DFT results

FeC2N2SeS (Cm) by LDA (remark: not the ground state) → magnetic moment 0.57 μB per atom
rhombohedral TiSiCSn (R3m, No. 160) by HSE06 → magnetic moment 0.47 μB per atom
TaV2S6 (R-3) by HSE06 → magnetic moment 0.33 μB per atom
cubic zirconium manganese oxide Zr3MnO (Pm-3m, No. 221), -1% [110] uniaxial strain by r²SCAN+rVV10 → magnetic moment 0.56 μB per atom